formula  symmetry  case  functional  remark  result
W  Im-3m  vanadium (V, which isn't a vacancy) on W's site next to a vacancy of W, in the lowest form on its migration path  DFT-r2SCAN  a rival form or path lies close; the same calculation in PBEsol missed its lab check  trace of the relaxation volume tensor -8.0 Å3
α-quartz GeO2  P3121  interstitial Ti, in the lowest form on its migration path  DFT-HSE06  a rival form or path lies close; not checked against measurements  defect relaxation volume in charge state +4 at EF = E_VBM -34.3 Å3; Ω_rel for q = +4 with EF at the conduction-band minimum 1.6 Å3
zinc-blende gallium monophosphide  -  vanadium interstitial, in the energetically most favorable arrangement on its migration route  DFT-HSE06  not checked against measurements  Ω_rel at q = 0 8.1 Å3
3C-carborundum  -  C_Si–N_C pair, lowest formation energy configuration for each q  DD-r2SCAN  not checked against measurements  Ω_rel at q = 0 -7.6 Å3; strain derivative of the formation energy in charge state 0 under tensile biaxial strain in the (001) plane 150 meV/%; strain derivative of the defect formation energy for uniaxial stress along [110] (tensile strain positive), charge state 0, minimum over defect orientations -9 meV/%; strain derivative of the defect formation energy for uniaxial stress along [110] (tensile strain positive), charge state 0, maximum over defect orientations 169 meV/%
low quartz (silicon(IV) oxide)  -  Au_Si defect, lowest formation energy configuration for each q  DD-r2SCAN  depends on the cell's size; not checked against measurements  defect relaxation volume in charge state -1 at EF = E_VBM 44.7 Å3; Ω_rel for q = -1 with EF at the conduction-band minimum 24.0 Å3; ∂E^f/∂ε_biax, (001) plane, tensile ε > 0, q = -1, EF = VBM -135 meV/%; strain derivative of the defect formation energy for uniaxial stress along [100] (tensile strain positive), charge state -1, EF at the VBM, minimum over defect orientations -89 meV/%; maximum strain derivative of the defect formation energy over orientations, uniaxial tension along [100], charge state -1, Fermi level at the VBM 3 meV/%
wurtzite zinc monoxide  -  Ag_Zn defect, lowest formation energy configuration for each q  HSEsol  not checked against measurements  defect relaxation volume in charge state -1 at EF = E_VBM 6.8 Å3; Ω_rel for q = -1 with EF at the conduction-band minimum 4.4 Å3; ∂E^f/∂ε_biax, (001) plane, tensile ε > 0, q = -1, EF = VBM -54 meV/%; dE^f/dε under [100] uniaxial tension, charge state -1, EF = EV -15 meV/%
cubic boron monoarsenide  -  Taᵢ defect, in the energetically most favorable arrangement on its migration route  DFT-HSE06  not checked against measurements  defect relaxation volume in charge state +1 at EF = E_VBM 24.0 Å3; Ω_rel for q = +1 with EF at the conduction-band minimum 22.9 Å3
monoclinic hafnium(IV) oxide  P2₁/c  Lu_Hf–Nb_Hf pair, lowest formation energy configuration for each q  HSEsol  not checked against measurements  defect relaxation volume in charge state +1 at EF = E_VBM 0.0 Å3; Ω_rel for q = +1 with EF at the conduction-band minimum 1.8 Å3